Computed values

| Compound | Space group | Functional | Remark | Result |
|---|---|---|---|---|
| MgGeO3 ilmenite | - | Kwant, on bands from HSE06 with spin-orbit coupling | or less, for an indirect gap, without phonons | peak forward tunneling current density -6 log₁₀ of A/cm²; tunneling current density at 0.3 V reverse bias -6 log₁₀ of A/cm² |
| inverse spinel Zn2SnO4 | Imma, no. 74 | Kwant, on bands from HSE06 with spin-orbit coupling | or less | peak forward tunneling current density -6 log₁₀ of A/cm²; tunneling current density at 0.3 V reverse bias -6 log₁₀ of A/cm² |
| chalcopyrite MgSiP2 | - | Kwant, on bands from HSE06 with spin-orbit coupling | or less | peak forward tunneling current density -6 log₁₀ of A/cm² |
| LiCl | P6_3mc, no. 186 | Kwant, on bands from HSE06 with spin-orbit coupling | or less | peak forward tunneling current density -6 log₁₀ of A/cm²; tunneling current density at 0.3 V reverse bias -6 log₁₀ of A/cm² |
| BaS3 | Aea2, no. 41 | Kwant, on bands from HSE06 with spin-orbit coupling | - | peak forward tunneling current density -5.04 log₁₀ of A/cm²; zero-bias tunneling resistance 3 log₁₀ of Ω cm²; tunneling current density at 0.3 V reverse bias -0.5 log₁₀ of A/cm² |
| CsCu5Se3 | Pmma, no. 51 | Kwant, on bands from HSE06 with spin-orbit coupling | - | peak forward tunneling current density 1.94 log₁₀ of A/cm²; zero-bias tunneling resistance -3.9 log₁₀ of Ω cm²; tunneling current density at 0.3 V reverse bias 4.2 log₁₀ of A/cm² |
| AlSiP | R3m | Kwant, on bands from HSE06 with spin-orbit coupling | or less, for an indirect gap, without phonons | peak forward tunneling current density -6 log₁₀ of A/cm²; tunneling current density at 0.3 V reverse bias -6 log₁₀ of A/cm² |